DFT results

Q: What does ωB97M-V//ωB97X-D3(BJ) give for the gas-phase EI fragmentation Sn(SiH3)3 + e⁻ → [Sn(SiH3)2]⁺ (rearrangement ion) + SiH3 + 2e⁻ (remark: not checked against measurements)?
A: The 0 K thermochemical threshold energy is 9.37 eV.

Task: estimate the transition-state theory on rev-vdW-DF2//r2SCAN+rVV10 result for NH3 adsorbed on a full inhibitor layer of acetic acid (bound by AcOH + OH* → C2H3O2* + H2O; 3.4 per nm²) on amorphous SiO2 with 4.1 OH per nm² (1.45 nm² cell, gas at 10 Pa) (remark: r2SCAN+rVV10 missed its lab check on layers' densities and losses; one patch of a glass that a learned potential made; the slab has a lower form).
Answer: log10 of the equilibrium site occupancy (fraction of sites) by the intact molecule at 250 °C, neglecting reactions -7.0

Q: What does r2SCAN+rVV10 give for Br2 adsorbed on silicon (100)-(2×1) terminated with one Cl per dimer atom (molecularly adsorbed at 0.85 per nm²) (remark: not checked against measurements)?
A: The E_ads (negative for stable adsorption) is -0.21 eV.

Q: What does DFT-HSE06 give for Sr3Li4Sb4 (space group Immm, #71) (r2SCAN-optimized geometry with lattice parameters a < b < c) (remark: without dispersion, so weakly bound layers or chains may lie too far apart; its Fermi surface is small, so slight doping could change this greatly)?
A: The Sharvin conductance per unit area through the (001) plane is 0.00844 ×10¹⁵ S/m², the Sharvin conductance per unit area through the (100) plane is 0.0173 ×10¹⁵ S/m², the Sharvin conductance per unit area through the (010) plane is 0.0310 ×10¹⁵ S/m², the Sharvin conductance per unit area through the (110) plane is 0.0227 ×10¹⁵ S/m², the Sharvin conductance per unit area through the (101) plane is 0.0167 ×10¹⁵ S/m² and the Sharvin conductance per unit area through the (011) plane is 0.0283 ×10¹⁵ S/m².

Q: What does r2SCAN+rVV10 give for Sc-doped layered hexagonal AlN (25% of cation sites, layers held flat) (wz (0001) in-plane lattice, ε∥ = -3%, 1 SQS, Al36Sc12N48)?
A: The average Bader charge per Al atom is 2.52 e, the average Bader charge per Sc atom is 1.84 e and the average Bader charge per N atom is -2.35 e.

Task: estimate the HSE06 on r2SCAN+rVV10 geometries result for monoclinic (P21/c) HfO2 with La on 3.12% of the cation sites, Al on 3.12% of the cation sites and compensating vacancies on 1.56% of the O sites (stress-free, one quasi-random Hf30LaAlO63 cell) (remark: not checked against measurements).
Answer: ΔE relative to the polar Pca2_1 phase -53.4 meV per formula unit

Task: estimate the rev-vdW-DF2 result for CH2CC* dissociation to CHCC* + H* on the NiSi(111) surface exposing both Ni and Si (remark: this method missed its lab check).
Answer: activation energy from the adsorbed reactant 0.78 eV

Task: estimate the r2SCAN+rVV10 result for one H2 molecule on free-standing pristine monolayer 1T-PtSe2 (in its physisorption well).
Answer: total spin moment Ms 0.00 μ_B

Task: estimate the DFT-PBEsol result for wurtzite Al0.83Sc0.17N with 12.5% In on the cation sublattice (cell and ions relaxed to zero stress, one Al34Sc8In6N48 SQS cell, single ferroelectric domain) (remark: the same calculation in r2SCAN+rVV10 missed its lab check).
Answer: piezoelectric charge coefficient (d33) 11.2 pm/V, piezoelectric charge coefficient (d31) -4.5 pm/V, piezoelectric charge coefficient (d15) -3.8 pm/V and d33,f piezo coefficient of a clamped thin film (c-axis direction) 7.03 pm/V

Task: estimate the r2SCAN on r2SCAN+rVV10 geometries result for a surface Ru atom (bonded to 9 Ru, and to I of the adsorbate; 1.2 Å below the adsorbate-free surface's top heavy atom; one of 2 alike) beside intact adsorbed HfI4 on Ru(0001), with a quarter layer of O in hcp hollows (2×2) (coverage 0.99 per nm²) (remark: partly dissociated, with a bond stretched by over 18%; a bond of the surface opens).
Answer: ground-state Bader charge of Ru 0.02 e, Bader charge of Ru with the core hole (hole charge included) -0.27 e and spread of the Ru 3d5/2 initial-state shifts across like atoms (highest minus lowest) 0.07 eV

Task: estimate the r2SCAN ΔSCF on r2SCAN+rVV10 geometries result for a Cl atom (in Cl4Mo; bonded to Mo, and to Co of the surface; one of 2 alike) of reacted MoCl5 (split into Cl4Mo (on Co) and Cl (on Co)) on bare Co(0001) (coverage 1.19 per nm²) (remark: its lab check passed, but had no case like this; other products may be lower).
Answer: Cl 2p3/2 BE (vs. EF, one-point calibration to experiment) 198.25 eV

Task: estimate the RPBE//r2SCAN+rVV10 result for the reaction MoOCl4 → MoOCl3* + Cl* (dissociative adsorption) on Cu(111) surface, no adsorbates or surface termination groups (in-plane supercell area 0.88 nm²) (remark: r2SCAN+rVV10 missed its lab check on barriers; a higher saddle may lie on the way; the saddle covers only a later part of the step).
Answer: activation barrier relative to the start of the reaction pathway -0.01 eV, apparent activation energy (TS relative to the separated reactants) -0.39 eV and ΔE‡_rev 0.07 eV

Q: What does r2SCAN+rVV10 give for bilayer MoSe2 (0° twist, sliding from AbA BcB to AbA CaC) (site order: bottom to top, uppercase = anion) (remark: this method missed its lab check)?
A: The width of a shear stacking boundary according to the Frenkel-Kontorova model is 4.06 nm.

Q: What does optB88-vdW//r2SCAN+rVV10 give for the reaction Mo(C6H6)2 → C12H11Mo* + H* (by C-H scission, on the surface's metal atoms) at a full inhibitor layer of butanethiol (bound by BuSH → C4H9S* + ½ H2; 5.6 per nm²) on bare TiN(100) slab (in-plane cell area 1.78 nm²) (remark: not checked against measurements; from a constrained structure, not a true saddle; its electronic state is in doubt; the inhibitors move aside, over an unknown barrier; the reference layer relaxed to a lower form)?
A: The activation energy Ea referenced to the adsorbed state is 7.12 eV.

Q: What does scalar-relativistic PBE0 give for an isolated system of one neutral krypton atom and one neutral hafnium atom (lowest-energy electronic solution found, vs. two non-interacting atoms) (remark: not checked against measurements; lacks spin-orbit coupling, which matters here)?
A: The pair interaction energy at an interatomic distance of 3 Å is 0.243 eV, the pair interaction energy at an interatomic distance of 3.25 Å is 0.148 eV and the pair interaction energy at an interatomic distance of 3.5 Å is 0.074 eV.

Task: estimate the HSE06 on r2SCAN geometries result for an H atom (nearest O at 0.991 and 1.82 Å; its O has Ga at 1.87 Å (which has 4 O), Ga at 1.96 Å (5 O)) at an O vacancy holding two H (charge +1; as one H on metal and a hydroxyl; the missing O was bonded to 3 Ga; nearest metals Ga at 2.0 Å, Ga at 2.2 Å, Ga at 2.6 Å, Ga at 2.7 Å and Ga at 2.9 Å) in Ga2O3 in the amorphous state (remark: not checked against measurements; a learned potential made the glass; this form is never the stable one in HSE06).
Answer: isotropic ¹H HFCC 21.2 MHz, smallest-magnitude principal value of the ¹H hyperfine tensor 18.3 MHz, middle eigenvalue of the ¹H hyperfine matrix (ordered by magnitude) 19.3 MHz and A_max(¹H) (hyperfine principal value of largest magnitude) 26.0 MHz

Task: estimate the RPBE//rev-vdW-DF2 result for the dissociation of adsorbed cyclo[CH(SiI2)CHCHCHCH] into adsorbed Cp and SiI2 on the Ni-terminated (100) surface of δ-Ni2Si (lattice parameters b < a < c) (remark: not checked against measurements; a bond is so stretched that an adsorbate may be little more than its pieces).
Answer: reaction energy with each species adsorbed separately 0.10 eV

Task: estimate the r2SCAN ΔSCF result for an O atom (bonded to 2 Hf at 2.06 to 2.21 Å and 2 Zr at 2.22 to 2.66 Å; 2.1 Å from the defect's centre; 4.0 Å into the orthorhombic Hf0.5Zr0.5O2 from the electrode's outer plane that the polarization points away from) at an O vacancy (3.9 Å into the orthorhombic Hf0.5Zr0.5O2 from the electrode's outer plane that the polarization points away from) in a stack of orthorhombic Hf0.5Zr0.5O2 between W(001) electrodes with 6.0 more O per nm² (remark: atoms' shifts narrowly missed their lab check; one small model of the interface; the stack has a lower, rebuilt form; includes a wider rearrangement of the stack; the shift's zero is unsure by a few tenths of an eV).
Answer: core-level O 1s binding-energy shift (relative to the mean line 3 to 5.5 Å from the metal in the orthorhombic Hf0.5Zr0.5O2 without the defect) 0.18 eV

Q: What does transition-state theory on optB88-vdW//r2SCAN+rVV10 give for the reaction Ru(EtCp)* + H2 → RuH* + EtCpH on amorphous Ta2O5 slab with a surface OH density of 4.7 nm⁻² after a single ligand exchange between Ru(EtCp)2 and O-H* giving O-Ru(EtCp)* and HEtCp (1.27 nm² slab cell, gas phase at 10 Pa) (remark: not checked against measurements; a lower path may exist; one patch of a glass that a learned potential made; the adsorbed molecule has a nearly broken bond; the saddle covers only part of the step; the slab has a lower form; with estimated vibrations)?
A: The base-10 logarithm of the unimolecular rate constant from the adsorbed state in s⁻¹ at 250 °C is 0.5.

Task: estimate the DFT-r2SCAN result for an O vacancy near the interface of amorphous Al2O3 on amorphous In3GaZn2O8 (2.4 Å into the amorphous In3GaZn2O8 from interface 2, total charge +2, reaction: H in the O vacancy + H on a nearby anion → the vacancy + H2) (remark: one path at one site in one model; only H's modes are counted; not checked against measurements).
Answer: ZPE(TS) − ZPE(initial state), H isotope -0.133 eV, ZPE(TS) − ZPE(initial state), D isotope -0.094 eV, zero-point shift of the backward barrier, protium -0.035 eV, change in reverse barrier height due to zero-point energy, D case -0.025 eV, zero-point energy correction to the reaction energy, with hydrogen -0.098 eV and ZPE correction to the reaction energy (D) -0.069 eV

Q: What does DFT-r2SCAN give for wurtzite GaN with 16.7% Gd on the cation sublattice ((0001) film, εxx = εyy = -2%, single SQS cell (Ga40Gd8N48)) (remark: the same calculation in r2SCAN+rVV10 missed its lab check)?
A: The ordinary component of the high-frequency dielectric tensor, E ⊥ c is 5.77 and the ion-clamped dielectric constant parallel to c is 5.99.

Q: What does r2SCAN + T-matrix and Boltzmann transport give for manganese on the aluminum site (Mn_Al) in sapphire (alumina) (charge state -1, 5 unpaired electrons, free-carrier scattering neglected, defect concentration 1 × 10²⁰ cm⁻³) (remark: this method missed its lab check on dopants that give free carriers; the defect's scattering is probably a little low; leaves out scattering by the defect's spin or reorientation)?
A: The average phonon-defect scattering rate at 2 THz due to force-constant changes only is 0.19 ns⁻¹, the average phonon-defect scattering rate at 3 THz due to force-constant changes only is 0.99 ns⁻¹, the average phonon-defect scattering rate at 4 THz due to force-constant changes only is 3.5 ns⁻¹, the average phonon-defect scattering rate at 6 THz due to force-constant changes only is 41 ns⁻¹, the average phonon-defect scattering rate at 8 THz due to force-constant changes only is 86 ns⁻¹ and the average phonon-defect scattering rate at 12 THz due to force-constant changes only is 110 ns⁻¹.

Q: What does DFT-r2SCAN give for the oxygen vacancy with 2 neighboring O replaced by 2 N near the interface between amorphous SiO2 and amorphous InGaZnO4 (model 2) (in the amorphous InGaZnO4, 0.5 Å away from interface 2) (remark: one site in one model; a metastable level in HSE06; the glass itself may hold the carrier; the defect moves or rebonds away from this site; includes a wider rearrangement of the stack; the same calculation in HSE06 missed its lab check)?
A: The thermodynamic transition level ε(-1/-2) relative to the valence band maximum of amorphous InGaZnO4 is 1.03 eV.

Q: What does ωB97X-D3(BJ) give for gaseous SnF(NH2)⁺ (doublet, cation of: amidofluorotin)?
A: The zero-point vibrational energy (ZPVE) is 0.675 eV, the lowest harmonic frequency is 168 cm⁻¹ and the maximum harmonic wavenumber ν̃_max is 3532 cm⁻¹.